Within HSE06 on r2SCAN+rVV10 geometries, a freestanding (001)-oriented monoclinic HfO2 (P21/c) thin film with a thickness of 6 cation layers (pristine surface, (1×2) cell) (remark: not checked against measurements; the k-mesh can miss a band edge) is found to have an ionisation energy (mean of both faces) of 8.77 eV, an electron affinity (mean of both faces) of 3.01 eV and a calculated band gap (counting any surface states) of 5.76 eV.
Within HSE06 on r2SCAN+rVV10 geometries, a free-standing (001) slab of polar orthorhombic (Pca21) ZrO2 with 6 cation layers (slab at +3% equibiaxial strain, polar axis along [001], coverage of 1 OH⁻ (positive face) and 1 H⁺ (negative face) per 28 Å²) (remark: not checked against measurements; sensitive to the arrangement of H; the k-mesh can miss a band edge) is found to have an ionisation energy (polarization's positive face) of 7.49 eV, an ionisation energy (polarization's negative face) of 6.95 eV, an electron affinity (polarization's positive face) of 2.48 eV, an electron affinity (polarization's negative face) of 1.94 eV and a calculated band gap (counting any surface states) of 5.01 eV.